Computed values

With DFT-LDA, we obtain for ScZr3 (space group Pmm2) (remark: doubtful: it includes the strain energy of another functional's geometry) a formation energy of 0.01 eV per atom.
With r2SCAN meta-GGA, we obtain for TiMoSiGe3 (space group C2, #5) a formation energy of -0.26 eV per atom.
With PET-OMat-S (machine-learned potential), we obtain for CuMgCsSe2 (space group Cmme, #67) a formation energy of -0.95 eV per atom.
Calculations on ordered Mg1.5Cd0.5Rh2Ge (space group Cm, #8) with r2SCAN meta-GGA yield a formation energy of -0.47 eV per atom.
Calculations on MoYC2 (space group P63/mmc, #194) with r²SCAN+SOC yield a formation energy of -0.32 eV per atom.
Calculations on ordered Sn0.25Ge0.125Si0.625 (space group R3m, #160) with r²SCAN+SOC yield a formation energy of 0.14 eV per atom.
With DFT (PBEsol), we obtain for WNb (space group Cmme, #67) a formation energy of -0.04 eV per atom.
With DFT-LDA, we obtain for NiSi (space group Immm, #71) a formation energy of -0.42 eV per atom. In experiments on NiSi (Pnma), the formation enthalpy is -85.3 kJ/mol (298 K).
Calculations on CaHg3F8 (space group Pm-3m) with r2SCAN meta-GGA yield a formation energy of -2.27 eV per atom.
Calculations on ZrYF6 (space group Fm-3m, #225) with SCAN (remark: doubtful: it includes the strain energy of another functional's geometry) yield a formation energy of -3.96 eV per atom.
Calculations on ordered Cs0.5Rb0.5BrF (space group I4mm, #107) with DFT-LDA (remark: doubtful: it includes the strain energy of another functional's geometry) yield a formation energy of -2.08 eV per atom.
With r2SCAN meta-GGA, we obtain for AlHf4C2Te (space group P-6m2, #187) a formation energy of -0.84 eV per atom.
Calculations on ordered Sn0.5Si2.5N4 (space group Pm, #6) with r²SCAN+SOC yield a formation energy of -0.94 eV per atom.
With rev-vdW-DF2, we obtain for Al5Ga2P4Sb3 (space group R3m, #160) (remark: doubtful: it includes the strain energy of another functional's geometry) a formation energy of -0.32 eV per atom.
With DFT-LDA, we obtain for GaAlInAs2P (space group Cm, #8) (remark: doubtful: it includes the strain energy of another functional's geometry) a formation energy of -0.31 eV per atom.
Calculations on Hf2N2Se (space group P63/mmc, #194) with r²SCAN+rVV10 (remark: doubtful: it includes the strain energy of another functional's geometry) yield a formation energy of -2.02 eV per atom.